Simulation summary

crystal	symmetry	system	functional	calculated band gap [eV]
Cd₅S₄Se (11-20) surface	#166	7.7 Å thick layer	r2SCAN+D4	0.60